Calculated properties

At the PBE+D4 level, Ga<sub>5</sub>AlN<sub>2</sub>P<sub>4</sub> (Cm) (ε_[010] = -3%, uniaxial) (remark: doubtful: the gap is so narrow that the bands may be crossed or inverted) shows a calculated minimum vertical band gap of 0.114 eV. According to revPBE, Cu2OSe (R-3m) has a lowest q = 0 optical phonon frequency ν<sub>opt</sub> (minus sign if imaginary) of -75.42 1/cm. At the PBE level, Sc2In2AlN5 (I4mm) (+2.4% uniaxial strain along [001]) shows a cell volume per atom of 11.8 A^3/atom. According to GW (G0W0 from PBE), InAlN<sub>2</sub> (P3m1) (ε_[0001] = -0.5%, uniaxial) has a calculated bandgap of 1.95 eV. Experiment gives Al0.5In0.5N (alloy, wurtzite, P63mc) an optical gap of 2.56 eV (film, sputtered on sapphire, degenerate n-type 10^20-10^21 cm-3, Burstein-Moss shifted). According to MACE-MPA-0 (machine-learned potential), a sheet of AlSe has a formation enthalpy of -0.72 eV atom⁻¹. According to r²SCAN+rVV10, Y2SnSiO7 (Cm) has a cell volume per atom of 14.1 A^3/atom. According to LDA, In<sub>2</sub>AlNSb<sub>2</sub> (I-4m2) (remark: without LO-TO splitting) has a maximum zone-center phonon frequency (no LO-TO splitting) of 370 1/cm. According to PBEsol, an atomically thin sheet of MoSe<sub>2</sub> (ε<sub>yy</sub> = +2%, other strain components zero, y in-plane and ⊥ shortest lattice vector) has an electron affinity χ of 3.94 eV. At the PBE level, ZrMoCS (P3m1) (P3m1 atomic arrangement with 50% mixed pairs) (remark: doubtful: it includes the strain energy of another functional's geometry) shows a formation enthalpy of -0.80 eV atom⁻¹. At the r²SCAN level, IrCo<sub>3</sub>Si<sub>4</sub> (R3) shows an a-axis length of 6.343 Å, a c of 7.799 Å, a density of 8.824 g/cm^3, a ⟨d<sub>NN</sub>⟩ of 2.323 Å, a minimum first-shell distance around Co of 2.298 Å and a longest Co–neighbour distance in the first coordination sphere of 2.791 Å. According to r²SCAN, Zr2WAlN4 (Cm) has a mean bond length between the Al site and its 6 nearest neighbours of 2.132 Å. At the PET-OMat-S (machine-learned potential) level, ScHf<sub>2</sub>Zr (Pmm2) (remark: without LO-TO splitting) shows a maximum zone-center phonon frequency (no LO-TO splitting) of 199 1/cm. According to r²SCAN, MgZn<sub>6</sub>O<sub>7</sub> (C2/m) (ε_[010] = -1.2%, uniaxial) has a calculated minimum vertical band gap of 1.857 eV. At the PBE+U level, CrNb<sub>2</sub>O<sub>7</sub> (Cm) shows a maximum site-projected spin moment of 2.770 μB. According to PBEsol, ZrO<sub>2</sub> (Pbcn) (sheared by +4.5% between the [100] and [001] axes) has a direction-averaged hole mass m<sub>h</sub> (harmonic mean) of 2.801 mₑ, an E(ε) − E(0) of 8.756 meV/atom and a shearing stress (τ) of 4.914 GPa. According to r²SCAN, Mo<sub>2</sub>RuN<sub>3</sub> (P-6m2) has a density of states within about 0.2 eV of the Fermi energy of 0.532 states/eV per atom.